Computed values

According to rev-vdW-DF2, rock-salt BaTe [Fm-3m] has a theoretical E_g^dir of 1.89 eV.

At the TASK level, LaVI5O16 [P21/c] (geometry optimized with r2SCAN) shows a theoretical E_g^dir of 1.40 eV.